Simulation summary

## trigonal ZrSeTe in P3m1, trigonal
DFT-r2SCAN results
calculated VBM–CBM gap: 0.00 eV

## hexagonal AuZn5 in P-62m, hexagonal, under 10 GPa
DFT-HSE06 results
calculated VBM–CBM gap: 0.00 eV

## monoclinic TaNb3AsP3 in Cm, monoclinic
HSE03 results
calculated VBM–CBM gap: 0.00 eV

## hexagonal HfAg2 in P6/mmm, hexagonal
DFT-HSE06 results
calculated VBM–CBM gap: 0.00 eV

## rhombohedral NaBa2TlI6 in R3, rhombohedral
TASK results
calculated VBM–CBM gap: 5.60 eV

## trigonal Ba2Au in P-3m1, trigonal, [11-20], [0001] shear strain component = +4.5%
DFT-HSE06 results
calculated VBM–CBM gap: 0.00 eV

## orthorhombic CsRbCaBrI3 in Imm2, orthorhombic
DFT (LDA) results
calculated VBM–CBM gap: 3.73 eV

## orthorhombic Pt2Au in Immm, orthorhombic
DFT-HSE06 results
calculated VBM–CBM gap: 0.00 eV

## trigonal Sn6STe5 in P-3m1, trigonal, under 1 GPa
LC-ωPBE results
calculated VBM–CBM gap: 3.61 eV

## tetragonal LaPtGeN in P4/nmm, tetragonal
TM results
calculated VBM–CBM gap: 0.00 eV

## Ta2CrCo in Fm-3m
DFT-r2SCAN results
calculated VBM–CBM gap: 0.00 eV

## hexagonal Zr2TiN in P63/mmc, hexagonal
HSEsol results
calculated VBM–CBM gap: 0.00 eV